DFT results

Formula  Space group  Case  Theory  Remark  Result
tetragonal Hf4FePt intermetallic  P4/mcc  substitutional Al impurity at the Fe site (Al_Fe), 1 in 4  HSE06  -  electronic density of states near the Fermi level (within about 0.4 eV) 0.728 states/eV per atom
tetragonal Ca3Pt4Ga4 intermetallic  I-42m  substitutional Hg impurity at the Ga site (Hg_Ga), 1 in 12  PBEsol  -  substitutional energy 1.16 eV
triclinic ZrPdZn11 intermetallic  P-1  neutral Pd antisite on the Zn site (Pd_Zn) (next to 1 Pd, 9 Zn and 2 Zr), 26-atom cell  r2SCAN+D3(BJ)-ATM  -  electronic density of states near the Fermi level (within about 0.4 eV) 0.319 states/eV per atom
trigonal HfSnS2Te2  P3m1  -  HISS  -  electronic density of states near the Fermi level (within about 0.4 eV) 0.228 states/eV per atom
tetragonal RuRh2Pt intermetallic  P4mm  (110) surface plane, 5.7 Å film  r2SCAN  -  nearest-neighbor distance averaged over all atoms 2.627 angstrom; slab thickness between the outermost nuclei 3.773 angstrom; minimum atomic pair distance r_min 2.590 angstrom
trigonal ZrNbCN  P3m1  substitutional Ta impurity at the Zr site (Ta_Zr) (site 3 of 3), 1 in 12  r2SCAN  -  substitutional energy 0.67 eV
rhombohedral Mg3TiRh4 intermetallic  R-3m  (11-20) surface plane, 8.7 Å film  r2SCAN  -  nearest-neighbor distance averaged over all atoms 2.563 angstrom; slab thickness between the outermost nuclei 6.950 angstrom; minimum atomic pair distance r_min 2.493 angstrom
monoclinic Cd3ZnSe3Te(010)  Cm  8.6 Å film  HSE06  -  nearest-neighbor distance averaged over all atoms 2.549 angstrom; slab thickness between the outermost nuclei 7.292 angstrom; minimum atomic pair distance r_min 2.399 angstrom
monoclinic RbAgAu2Se2 (rubidium silver gold selenide)  C2/m  -  vdW-DF  doubtful: it relaxed to a cell whose proportions differ from the given one's by over 8%  bulk modulus 18 GPa
cubic Rb2TaCl6 (rubidium tantalum chloride)  Fm-3m  -  TASK  -  electronic density of states near the Fermi level (within about 0.2 eV) 1.223 states/eV per atom
rhombohedral BaCaBiBr (barium calcium bismuth bromide)  R-3m  (10-11) surface plane, 13.5 Å film  HSE06  -  surface energy per unit area 0.43 J m-2
monoclinic SnSi7C8  C2  -  r2SCAN  -  cell length a 9.912 angstrom; unit-cell parameter b 4.443 angstrom; unit-cell edge length c 8.879 angstrom